Computed values

| crystal | symmetry | system | functional | remark | result |
|---|---|---|---|---|---|
| cadmium selenide (CdSe) | R3m | uniaxially strained by -3% along [1-100], zero transverse strain | DFT-r2SCAN | - | strain energy 5.945 meV atom⁻¹; longitudinal stress in uniaxial tension (+) or compression (−) -2.218 GPa |
| In2GaAlP3Sb | Cm | -2% biaxial strain in the (001) plane | optB88-vdW | - | strain energy 5.817 meV atom⁻¹; average in-plane stress (tensile positive) -1.918 GPa |
| Rh4Sn3Pb5 | P-43m | -1.2% uniaxial strain along [110] | SevenNet-l3i5 (machine-learned potential) | - | strain energy 0.383 meV atom⁻¹; longitudinal stress in uniaxial tension (+) or compression (−) -0.430 GPa |
| AgInTe2 | I-42d | +1.5% uniaxial strain along [110] | PBEsol+D3(BJ) | - | strain energy 0.881 meV atom⁻¹; longitudinal stress in uniaxial tension (+) or compression (−) 0.591 GPa |
| scheelite-type strontium molybdate | I41/a | (100) plane strained biaxially by +3% | DFT-r2SCAN | - | strain energy 8.439 meV atom⁻¹; average in-plane stress (tensile positive) 2.984 GPa |
| In2AlBAs4 | Amm2 | +1.5% biaxial strain in the (001) plane | DFT (LDA) | - | strain energy 3.051 meV atom⁻¹; average in-plane stress (tensile positive) 1.473 GPa |
| B4N2PAs | R3m | -1% uniaxial strain parallel to [0001] | GFN1-xTB (tight binding) | - | strain energy 1.555 meV atom⁻¹; longitudinal stress in uniaxial tension (+) or compression (−) -5.394 GPa |
| B2 RuV | - | (110) plane strained biaxially by -1.5% | SevenNet-l3i5 (machine-learned potential) | - | strain energy 4.488 meV atom⁻¹; average in-plane stress (tensile positive) -3.642 GPa |
| AgK3Rb2O2Te | Pmm2 | (100) plane strained biaxially by +1% | DFT-r2SCAN | - | strain energy 1.021 meV atom⁻¹; average in-plane stress (tensile positive) 0.505 GPa |
| 2H-tungsten diselenide | - | -0.5% uniaxial strain parallel to [11-20] | GFN1-xTB (tight binding) | - | strain energy 0.263 meV atom⁻¹; longitudinal stress in uniaxial tension (+) or compression (−) -0.909 GPa |
| HgBaAsH | P4/nmm | (001) plane strained biaxially by -1% | PET-MAD-S 1.6 (machine-learned potential) | - | strain energy 0.559 meV atom⁻¹; average in-plane stress (tensile positive) -0.398 GPa |
| In3BN3P | P3m1 | +2% (11-20) biaxial strain, out-of-plane dimension fixed | MACE-MPA-0 (machine-learned potential) | - | strain energy 8.409 meV atom⁻¹; average in-plane stress (tensile positive) 4.186 GPa |
| B2NP | Pmc21 | +3.6% (001) biaxial strain, out-of-plane dimension fixed | DFT (LDA) | - | strain energy 40.98 meV atom⁻¹; average in-plane stress (tensile positive) 20.15 GPa |
| Ge3Si | P-4m2 | uniaxially strained by +3% along [001], zero transverse strain | Tersoff (force field) | - | strain energy 8.332 meV atom⁻¹; longitudinal stress in uniaxial tension (+) or compression (−) 3.989 GPa |
| ScIn2AlN4 | R-3m | +1.2% biaxial strain in the (0001) plane | PET-OMat-S (machine-learned potential) | - | strain energy 4.221 meV atom⁻¹; average in-plane stress (tensile positive) 4.809 GPa |
| chalcopyrite copper indium telluride | - | (110) plane strained biaxially by -1% | DFT-r2SCAN | - | strain energy 1.745 meV atom⁻¹; average in-plane stress (tensile positive) -0.927 GPa |
| Pd3Co | P4/mmm | (001) plane strained biaxially by +1% | DFT-r2SCAN | doubtful | strain energy 1.795 meV atom⁻¹ |
| Pb2Sb2O4BrCl | Amm2 | +0.8% uniaxial strain parallel to [001] | CHGNet 0.3.0 (machine-learned potential) | doubtful: it relaxed to a cell whose proportions differ from the given one's by over 8% | strain energy 0.084 meV atom⁻¹; longitudinal stress in uniaxial tension (+) or compression (−) 0.168 GPa |
| KCdSbCl6 | P312 | -1% biaxial strain in the (0001) plane | DFT-PBEsol | - | strain energy 0.599 meV atom⁻¹; average in-plane stress (tensile positive) -0.311 GPa |
| half-Heusler NbIrGe | F-43m | -1.5% uniaxial strain along [111] | DFT-PBEsol | - | strain energy 3.327 meV atom⁻¹; longitudinal stress in uniaxial tension (+) or compression (−) -3.879 GPa |
| C | Fd-3m | +3% biaxial strain in the (110) plane, other dimensions held | DFT (LDA) | - | strain energy 37.96 meV atom⁻¹; average in-plane stress (tensile positive) 34.49 GPa |
| zirconium germanate (ZrGeO4) | Cmmm | (010) plane strained biaxially by -0.75% | DFT-r2SCAN | - | strain energy 2.981 meV atom⁻¹; average in-plane stress (tensile positive) -5.311 GPa |
| h-BN-type magnesium oxide | - | (11-20) plane strained biaxially by -1.5% | DFT-r2SCAN | - | strain energy 3.173 meV atom⁻¹; average in-plane stress (tensile positive) -3.075 GPa |
| ZrHf2S2Se4 | C2/m | -3% (001) biaxial strain, out-of-plane dimension fixed | r2SCAN+D3(BJ) | - | strain energy 14.30 meV atom⁻¹; average in-plane stress (tensile positive) -3.381 GPa |